DFT results

We ran r2SCAN+U on SrFeF5 (001) (No. 14) (F-terminated, with F and F beneath) and found that its μ_loc (topmost Fe atoms) is 4.02 μ_B.

We ran DFT-HSE06 on H vacancy in C9H5N3 (P21/c) (site 4e at 0.16 0.6 0.57) and found that its ε(0/+) − E_v is 1.51 eV and its E_c − ε(0/+) is 1.61 eV.

We ran DFT-r2SCAN on the (10-10) surface of TiPtGa (P63/mmc) (ending in PtGa over 2 Ti) and found that its μ_loc (topmost Ti atoms) is 0.45 μ_B.

When a vacant O site in Bi3(TeO6)(BO3) (No. 173) (multiplicity 6, Wyckoff letter c, fractional position 0.21, 0.75, 0.34) is calculated with DD-RSH-CAM (remark: further charges may be stable), the ε(0/2+) − E_v is 2.37 eV and the E_c − ε(0/2+) is 2.48 eV.

When migration of the As interstitial in GaP (No. 216) (zinc-blende, 1+ charge state) is calculated with DFT-r2SCAN, the migration barrier in all three dimensions is 0.85 eV.

We ran DFT-r2SCAN on a disordered solid solution of Sr4Hf2.286Ti0.714O10 (No. 139) and found that its alloy mixing energy E_mix is -2.8 meV per atom, its Ω (regular solution model) is -0.086 eV per shared site, its ρ is 6.67 g/cc and its volume expansion relative to Vegard's rule is -0.5 %.

When Dy on Al's site in Al2O3 (Pbcn) is calculated with DFT-HSE06 (remark: 4f levels left out), the ε(0/+) − E_v is 0.63 eV and the E_c − ε(0/+) is 6.86 eV.

When a Li-on-Ca substitution in Ca2CuZn2P3 (No. 194) is calculated with DFT-HSE06, the ε(-/0) − E_v is 0.02 eV and the E_c − ε(-/0) is 0.87 eV.